Calculated properties

When solute Cr atoms in zirconium in P6_3/mmc, no. 194 is calculated with DFT (r2SCAN) (remark: this method missed its lab check on differences between solutes), the activation energy for vacancy-mediated diffusion at equilibrium, referenced to the most stable site is 3.06 eV.
We ran optB86b-vdW on r2SCAN geometries on dissolved Ca in W in Pm-3n (remark: the same calculation in r2SCAN missed its lab check on differences between solutes) and found that its activation energy for vacancy-mediated diffusion at equilibrium, referenced to the most stable site is 5.62 eV.
When solute Cd atoms in metallic silver in Fm-3m, no. 225 is calculated with optB86b-vdW on r2SCAN geometries (remark: the same calculation in r2SCAN missed its lab check on differences between solutes), the activation energy for vacancy-mediated diffusion at equilibrium, referenced to the most stable site is 1.56 eV.
When solute Nb atoms in hafnium metal in P6_3/mmc, no. 194 is calculated with DFT (r2SCAN) (remark: this method missed its lab check on differences between solutes), the activation energy for vacancy-mediated diffusion at equilibrium, referenced to the most stable site is 3.23 eV.
When dissolved Os in Re in P63/mmc is calculated with RPBE on r2SCAN geometries (remark: the same calculation in r2SCAN missed its lab check on differences between solutes), the activation energy for vacancy-mediated diffusion at equilibrium, referenced to the most stable site is 5.21 eV.
We ran DFT (r2SCAN) on solute Os atoms in aluminium in Fm-3m, no. 225 (remark: this method missed its lab check on differences between solutes) and found that its activation energy for vacancy-mediated diffusion at equilibrium, referenced to the most stable site is 3.14 eV.
We ran optB86b-vdW on r2SCAN geometries on solute Pd atoms in osmium in P6_3/mmc, no. 194 (remark: the same calculation in r2SCAN missed its lab check on differences between solutes) and found that its activation energy for vacancy-mediated diffusion at equilibrium, referenced to the most stable site is 6.01 eV.
When dissolved Rh in Nb in Im-3m is calculated with PBEsol on r2SCAN geometries (remark: the same calculation in r2SCAN missed its lab check on differences between solutes), the activation energy for vacancy-mediated diffusion at equilibrium, referenced to the most stable site is 4.25 eV.
When dissolved Cd in Ta in Im-3m is calculated with DFT (r2SCAN) (remark: this method missed its lab check on differences between solutes), the activation energy for vacancy-mediated diffusion at equilibrium, referenced to the most stable site is 3.87 eV.
When solute K atoms in titanium in P6_3/mmc, no. 194 is calculated with PBEsol on r2SCAN geometries (remark: the same calculation in r2SCAN missed its lab check on differences between solutes; this route is in doubt), the activation energy for vacancy-mediated diffusion at equilibrium, referenced to the most stable site is 2.36 eV.